Computed values

We ran r2SCAN on tetragonal Sr2Ag4Zn3Al (#115) and found that its NN Ag–Zn separation is 2.61 Å, its NN Ag–Al separation is 2.65 Å and its NN Sr–Zn separation is 3.43 Å.
We ran r2SCAN on tetragonal NiRuRh6 (#123) and found that its Ru NQCC (absolute value) is 6.33 MHz and its highest nuclear quadrupole resonance frequency of ruthenium is 1.81 MHz.